We ran LDA on ZrSn3Se8 (P-3m1) (remark: doubtful: it includes the strain energy of another functional's geometry) and found that its E_f is -0.55 eV per atom.